Calculations on GeSi2N4 (space group Imma) (+0.8% biaxial strain in the (001) plane) with PBEsol yield an orientationally averaged effective hole mass (harmonic average) of 0.675 m_e, a total energy per atom referenced to zero strain of 1.749 meV/atom and an avg. in-plane stress (+ = tension) of 4.101 GPa.

With LAK, we obtain for Ge3Si3N8 (space group P-6) ((0001) in-plane biaxial strain of -1%) (remark: doubtful) an orientationally averaged effective hole mass (harmonic average) of 1.500 m_e.

With SCAN, we obtain for Pb2HfTiO6 (space group P4mm) an orientationally averaged effective hole mass (harmonic average) of 0.540 m_e.

With revPBE, we obtain for Al3PAs2 (space group Imm2) an orientationally averaged effective hole mass (harmonic average) of 0.284 m_e.